Q: What does DFT-PBEsol give for AgMnSe2 (I-42d, #122) (remark: not the ground state)?
A: The atomic volume is 23.2 A^3/atom.

Task: estimate the DFT-HSE06 result for Sr3Ca3Ga4As8 (C2, #5).
Answer: volumetric mass density 4.507 g/cc, mean nearest-neighbour distance 2.649 Å, a 13.28 Å, cell length b 10.36 Å, c lattice constant 6.756 Å and lattice angle β of the conventional cell 90.82 °

Q: What does MS1 give for CsCd2BO3Cl2 (R32)?
A: The E_form is -1.75 eV per atom.

Q: What does DFT-PBEsol give for MoPtAl2 (P4/mmm, #123)?
A: The atomic volume is 14.4 A^3/atom.

Q: What does DFT-r2SCAN give for ZrRuN (P4/nmm) (remark: without LO-TO splitting)?
A: The highest-frequency Γ mode without LO–TO splitting is 613 cm⁻¹.

Task: estimate the PBEsol+DMFT result for RuPt2AuAl2 (P-4m2).
Answer: highest long-lived on-site d-electron moment in the paramagnetic (PM) phase 0.641 μB, largest equal-time local magnetic moment of any d shell 1.719 μB and effective mass enhancement 1.490

Q: What does rSCAN give for B7N6Sb (R3m, #160)?
A: The density of states N(E) averaged over approximately EF ± 0.4 eV is 0.057 states/eV per atom.

Q: What does rVV10 give for Al2PAs (R-3m, #166) ((0001) biaxial strain, ε∥ = +2.4%, ε⊥ = 0)?
A: The density of states N(E) averaged over approximately EF ± 0.2 eV is 0.374 states/eV per atom.

Task: estimate the WC result for TaZrSi4 (Cm).
Answer: density of states N(E) averaged over approximately EF ± 0.2 eV 0.471 states/eV per atom

Q: What does DFT (LDA) give for BaSrNb2O6 (Fm-3m, #225)?
A: The atomic volume is 13.2 A^3/atom.

Q: What does DFT-HSE06 give for Mg4SSeTe2 (Cm, #8)?
A: The atomic volume is 28.8 A^3/atom.

Task: estimate the SevenNet-0 (machine-learned potential) result for CaSc2AlO (P4/mmm).
Answer: E_form -1.46 eV per atom